Simulation summary

crystal	symmetry	system	theory	remark	result
diamond-cubic Ge	Fd-3m	P at an interstitial site (P_i), q = +1, defect density 1×10²⁰ cm⁻³, without phonon-carrier scattering	HSE06 (partly with r²SCAN force constants) + T-matrix and Boltzmann transport	the same calculation in r2SCAN missed its lab check on dopants that give free carriers; from a small supercell, whose images affect the defect strongly	lattice thermal conductivity at room temperature with defect scattering from force-constant changes only (defect mass neglected) 23.4 W/m-K
interstitially incorporated Ru in amorphous W39Si23N38	-	optimized from starting points in the largest free-volume pockets, avg. over sites	PBEsol on r²SCAN geometries	not checked against measurements; a learned potential made the glass; the glass settled further at some sites	dissolution energy relative to bulk Ru 0.08 eV
Si dangling bond (backed by one Ge, one O and one Si) with added OH near the interface of HfO2/SiO2 on Si0.75Ge0.25(001) strained to Si	-	0.6 Å below interface 1 on the Si0.75Ge0.25 side, top SiO2/Si0.75Ge0.25(001) interface	r²SCAN	one site in one model; shallow levels aren't counted; a lower structure may be missing	thermodynamically stable charge state for all Fermi levels in the Si0.75Ge0.25 gap 0.00 e
F on O's site in amorphous In-Ga-Zn oxide (In:Ga:Zn = 1:3:6)	-	at an O site originally bonded to Ga at 1.87 Å, Zn at 1.97 Å, Zn at 2.05 Å, Zn at 2.05 Å, Fermi level at the conduction band minimum, against ½F2 and ½O2	DD-PBE0	a learned potential made the glass; not checked against measurements; one site in one model; the ion has left its site, so it's more like an interstitial near a neutral vacancy; includes a lasting rearrangement of the glass	formation energy in charge state -1 0.38 eV
bare RuAl(110)	-	S atom (bonded to 2 O, and to 2 Ru of the surface) of intact adsorbed SO2, coverage 1.00 per nm²	PBEsol ΔSCF on r²SCAN+rVV10 geometries	not checked against measurements	EB(S 2p3/2) + Φ(adsorbate-free surface) − EB(S 2p3/2 of S bonded to 2 O in gas-phase SO2) -4.83 eV
polar orthorhombic ZrO2 with Ge substituting for 6.25% of the cations	-	(001) layer under equibiaxial strain of 0%, one Zr30Ge2O64 special quasi-random cell, domain-wall-free switching with interchange of spacer and polar sublayers	LDA	not checked against measurements	activation barrier for ferroelectric switching 16.4 meV per formula unit; relative energy of the reversed state (initial state = 0, dopants not redistributed) 0.0 meV per formula unit; switched charge density along c divided by two (Ps) 47.2 μC/cm²
the fcc Rh(111) / δ-Ni2Si(010) junction	-	listed from the bottom up, matched at 11:2 surface cells, strained by up to 1.7%, each crystal's close-packed rows turned from the last one's by 1°	r²SCAN	an idealized interface	Bader charge transfer per unit area, bottom Rh (positive when this Rh donates electrons) -3.1 e/nm²; areal net Bader charge of the upper Ni2Si 3.1 e/nm²
Mo2N(001) slab (β phase, Mo/N termination) with PF3 adsorbed	-	-	rev-vdW-DF2	some starts fell apart, so it may be short-lived	minimum adsorbate–surface F–Mo distance 2.46 angstrom; minimum adsorbate–surface P–Mo distance 2.31 angstrom; max. F-P bond length (adsorbate) 1.67 angstrom
Li2PdIn	F-43m	r2SCAN lattice parameters and atomic positions	LAK	-	G/A (ballistic) across (001) 0.859 ×10¹⁵ S/m²; G/A (ballistic) across (110) 0.820 ×10¹⁵ S/m²; G/A (ballistic) across (111) 0.844 ×10¹⁵ S/m²
non-crystalline Nb2O5	-	reaction Nb-O + H2O → Nb-OH + H-O of one molecule with one Nb-O bond, one 1.86 Å bond screened for low saddle-point and product energies, nearest neighbours 5 O for the attacked Nb and 2 Nb for the leaving O, whose bond angle is 110°	r²SCAN+rVV10	not checked against measurements; a learned potential made the glass; other bonds change too; the search is unsure in glasses with a metal; counted from a lower form of the glass	pre-reaction complex (PRC) formation energy from the free gas molecule and the empty glass host -1.14 eV
an adlayer of atomic Mo on Si-terminated Mo3Si(110)	-	1.35 nm² cell	optB88-vdW//rev-vdW-DF2	not checked against measurements	average formation energy per adsorbate with respect to solid Mo, 0.7 adsorbates/nm² 1.19 eV; average formation energy per adsorbate with respect to solid Mo, 17.7 adsorbates/nm² 0.40 eV
vacant O site near the boundary between non-crystalline HfO2 and non-crystalline InGa3Zn2O8	-	0.7 Å into the amorphous InGa3Zn2O8 from interface 1, total charge +2, reaction: H in the O vacancy + H on a nearby anion → the vacancy + H2	HISS	one path at one site in one model; the H2 is bound to the site; the end is hardly a minimum; the reactants have a lower arrangement; not checked against measurements	reaction energy 1.24 eV